Computed values

When Ge8Sn4SeSTe10 [Cm] is calculated with MACE-MPA-0 (machine-learned potential) (remark: doubtful), the energy relative to the composition-weighted average of Ge4Sn2SeTe5 and Ge4Sn2STe5 in their P3m1 forms is -0.662 meV/atom.